{"compound": "Si4Ge3Sn", "space_group": "R3m", "method": "GGA-PBE", "remark": "doubtful: the gap is so narrow that the bands may be crossed or inverted", "calculated band gap [eV]": 0.14}